At the DFT-r2SCAN level, titanium indium antimonide (Ti8InSb2) in C2/m shows a cell volume per atom of 18.6 A^3/atom.
According to r2SCAN+U, calcium neptunium fluoride (Ca2NpF8) in I4/mmm has a cell volume per atom of 14.9 A^3/atom.
According to DFT-r2SCAN, Ca2LiIO6 in P21/c has a cell volume per atom of 11.7 A^3/atom.
At the r2SCAN+rVV10 level, TlH3S2 in P-1 shows a cell volume per atom of 18.2 A^3/atom.
According to DFT-r2SCAN, HfNbSnB in P-3m1 has a cell volume per atom of 17.5 A^3/atom.
At the DFT-r2SCAN level, intermetallic SrYIn in I4/mmm shows a cell volume per atom of 35.9 A^3/atom.
At the DFT-r2SCAN level, rhodium ruthenium oxide (RhRuO4) in P21/c shows a cell volume per atom of 10.4 A^3/atom.
According to r2SCAN+rVV10, NiV2Se4S2 in C2/m has a cell volume per atom of 18.7 A^3/atom.
According to r2SCAN+rVV10, strontium lanthanum plutonium telluride (Sr3La2PuTe6) in C2/m has a cell volume per atom of 34.8 A^3/atom.
According to DFT-r2SCAN, lithium strontium rhodium hydride (LiSr4Rh3H12) in Im-3m has a cell volume per atom of 10.9 A^3/atom.
At the DFT-r2SCAN level, intermetallic Ag4Au5Al in P4/mmm shows a cell volume per atom of 17.1 A^3/atom.
According to r2SCAN+rVV10, rubidium samarium zirconium selenide (Rb2Sm2ZrSe6) in C2/m has a cell volume per atom of 32.1 A^3/atom.